Simulation summary

Compound	Symmetry	Case	Method	Average outward movement of the atoms coordinating the defect site [angstrom]	Largest displacement of a host atom [angstrom]
A15 V3Ge	Pm-3n	neutral Ge vacancy, 32-atom cell	LDA	-0.006	0.026
WC-type zirconium monotelluride	-	neutral vacant zirconium site, 36-atom simulation cell	PBEsol	-0.043	0.057
Ge9Si	Cm	neutral Si-on-Ge antisite (site 5 of 9), 30-atom cell	LDA	-0.037	0.039
hafnium zirconate (HfZrO₄)	Cmmm, no. 65	neutral vacant zirconium site, 24-atom simulation cell	PBE	0.220	0.521